First-principles data

| Crystal | Case | Method | Remark | IP_vert [eV] | Adiabatic ionization energy (AIE) [eV] | EA (vertical) [eV] | AEA [eV] | Vertical detachment energy of the anion [eV] |
|---|---|---|---|---|---|---|---|---|
| gaseous TiCl4(CO) | name: carbonyltetrachlorotitanium | PBE0-D3(BJ)//ωB97X-D3(BJ) | not checked against measurements | 11.11 | 10.26 | 2.37 | 2.98 | 3.37 |